First-principles data

formula	functional	remark	result
amorphous Ge19In16As5Se60	r²SCAN with HSE06's shift	a learned potential made the glass; this method failed a lab check: Tauc gap, between like materials	calculated Tauc gap 1.388 eV
amorphous Si₀.₆₉Y₀.₃₁O₁.₈₄₅	r²SCAN with HSE06's shift	a learned potential made the glass	calculated Tauc gap 6.625 eV; refractive index at 633 nm 1.645
amorphous B51Si49 oxynitride with 22% N	r²SCAN with HSE06's shift	a learned potential made the glass	calculated Tauc gap 5.756 eV; refractive index at 633 nm 1.562
amorphous Si₀.₇₄B₀.₂₆O₁.₈₇	r²SCAN with HSE06's shift	a learned potential made the glass	calculated Tauc gap 8.019 eV; refractive index at 633 nm 1.467
melt-quenched amorphous In20.8Zn15.9W4.1O59.3	r²SCAN with HSE06's shift	a learned potential made the glass	calculated Tauc gap 2.714 eV; refractive index at 633 nm 2.117
amorphous As₀.₁₄Sb₀.₄Se₀.₄₆	r²SCAN with HSE06's shift	a learned potential made the glass; this method failed a lab check: Tauc gap, between like materials	calculated Tauc gap 1.019 eV
amorphous hafnium yttrium zirconium silicon oxynitride (Y/(Hf+Y+Zr+Si) = 0.23, Zr/(Hf+Y+Zr+Si) = 0.15, Si/(Hf+Y+Zr+Si) = 0.11, N/(N+O) = 0.16)	r²SCAN with HSE06's shift	a learned potential made the glass	calculated Tauc gap 4.146 eV; refractive index at 633 nm 2.151
amorphous Sn₀.₀₇As₀.₃₂Te₀.₆₁	r²SCAN with HSE06's shift	a learned potential made the glass; this method failed a lab check: Tauc gap, between like materials	calculated Tauc gap 0.518 eV
amorphous aluminum magnesium calcium silicon oxynitride (Mg/(Al+Mg+Ca+Si) = 0.21, Ca/(Al+Mg+Ca+Si) = 0.2, Si/(Al+Mg+Ca+Si) = 0.12, N/(N+O) = 0.15)	r²SCAN with HSE06's shift	a learned potential made the glass	calculated Tauc gap 4.419 eV; refractive index at 633 nm 1.727
amorphous Ti84Zr16 oxide	r²SCAN with HSE06's shift	a learned potential made the glass	calculated Tauc gap 4.049 eV; refractive index at 633 nm 2.412
amorphous Bi₀.₃₆Si₀.₂₆Te₀.₃₈O₁.₈₂	r²SCAN with HSE06's shift	a learned potential made the glass	calculated Tauc gap 3.842 eV; refractive index at 633 nm 2.069
amorphous Ta68Sr32 oxide	r²SCAN with HSE06's shift	a learned potential made the glass	calculated Tauc gap 4.865 eV; refractive index at 633 nm 1.987
amorphous Zr₀.₈₄Ti₀.₁₁Hf₀.₀₅O₂	r²SCAN with HSE06's shift	a learned potential made the glass	calculated Tauc gap 4.477 eV; refractive index at 633 nm 2.201
amorphous Ge₀.₁₃Se₀.₈₇	r²SCAN with HSE06's shift	a learned potential made the glass; this method failed a lab check: Tauc gap, between like materials	calculated Tauc gap 1.704 eV
amorphous In₀.₁₇As₀.₂₉Se₀.₅₄	r²SCAN with HSE06's shift	a learned potential made the glass; this method failed a lab check: Tauc gap, between like materials	calculated Tauc gap 1.412 eV
amorphous Ta₀.₅₈Y₀.₃₄Zr₀.₀₈O₂.₁₂	r²SCAN with HSE06's shift	a learned potential made the glass	calculated Tauc gap 4.891 eV; refractive index at 633 nm 2.073